DFT results

Formula & Space group & Case & Functional & a_iso(¹⁷O) [MHz] & b(¹⁷O) in A∥ = a + 2b [MHz] & ¹⁷O quadrupole coupling constant [MHz] & N↑ − N↓ in the atom's Voronoi cell [electrons] \\
\hline
monoclinic HfO2 & P21/c & Cu on Hf's site, charge -2, spin 1/2, about C1 symmetry, nucleus: O with 1 Cu at 1.96 Å and 3 Hf at 2.12 to 2.23 Å, 1.96 Å from the atom with the most spin & PBEsol on HSE06 geometries & -32.6 & -11.2 & -1.78 & 0.066 \\